{"formula": "MgSnP2", "sg": "P21/c", "xc": "DFT (r2SCAN)", "V/N [A^3/atom]": 27}